Simulation summary

| compound | symmetry | theory | result |
|---|---|---|---|
| orthorhombic Ba2ZnSe3 | Pnma | r2SCAN | lowest exciton binding energy including phonon screening 0.0422 eV; radius a_X of the lowest-lying exciton (lattice polarisation included) 15.0 angstrom; relative lowering of the ground-state exciton binding energy by lattice polarization 57 %; upper phonon energy cutoff capturing nine-tenths of the lattice contribution to screening 27 meV; direct-exciton binding energy E_b divided by the energy ħω of the highest polar modes 1.56 |
| RbCdBr3 | I4/mcm | r2SCAN+rVV10 | lowest exciton binding energy including phonon screening 0.1243 eV; radius a_X of the lowest-lying exciton (lattice polarisation included) 8.9 angstrom; upper phonon energy cutoff capturing nine-tenths of the lattice contribution to screening 24 meV; relative lowering of the ground-state exciton binding energy by lattice polarization 47 %; direct-exciton binding energy E_b divided by the energy ħω of the highest polar modes 5.14 |
| orthorhombic Ba2CdSe3 | Pnma | r2SCAN+rVV10 | lowest exciton binding energy including phonon screening 0.0335 eV; radius a_X of the lowest-lying exciton (lattice polarisation included) 18.5 angstrom; upper phonon energy cutoff capturing nine-tenths of the lattice contribution to screening 26 meV; relative lowering of the ground-state exciton binding energy by lattice polarization 59 %; direct-exciton binding energy E_b divided by the energy ħω of the highest polar modes 1.31 |
| NaCl-type TlI | - | r2SCAN+rVV10 | lowest exciton binding energy including phonon screening 0.0314 eV; radius a_X of the lowest-lying exciton (lattice polarisation included) 20.1 angstrom; upper phonon energy cutoff capturing nine-tenths of the lattice contribution to screening 12 meV; relative lowering of the ground-state exciton binding energy by lattice polarization 55 %; direct-exciton binding energy E_b divided by the energy ħω of the highest polar modes 2.72 |